Computed values

bare Mo(110), reaction MoO2Cl2 → MoO2Cl* + Cl* at a full inhibitor layer of pivalic acid (bound by tBuCOOH → C5H9O* + O* + ½ H2; 2.6 per nm²), less one molecule per cell,, 1.54 nm² cell by rev-vdW-DF2//r²SCAN+rVV10 (remark: not checked against measurements) -> final-state energy with products adsorbed, relative to reactants at infinite separation -4.44 eV
the reaction CH3NC(CH2)NCH3* + O* → CH3NC(CH2)NCH2* + OH* on Ru(10-11) by r²SCAN+rVV10//rev-vdW-DF2 (remark: not checked against measurements) -> ΔE_rxn (species adsorbed separately) 0.34 eV